NaN3 (R-3m), neutral O interstitial, 32-atom cell / BEEF-vdW / net spin magnetic moment per cell 2 Bohr magnetons / largest single-site spin moment (m$_{max}$) 0.766 Bohr magnetons
Hf$_{4}$C$_{3}$N, slab cut parallel to the (110) plane, around 11 Å thick, {100} surface in the parent cubic setting / rev-vdW-DF2 / calculated band gap 0.00 eV
Rh$_{5}$Ge$_{2}$Si(1 0 0) surface (Pbam), 13.4 Å thick film / HSE06 / N(E) within ~0.2 eV of E$_{F}$ 0.432 states/eV per atom
SrSn$_{5}$Te$_{6}$ (C2/m) / PBEsol (remark: without LO-TO splitting) / maximum zone-center phonon frequency (no LO-TO splitting) 131 cm-1